hybrid DFT (HSE06) predicts that CeAm2N3 in Immm has a theoretical electronic band gap of 0.0 eV.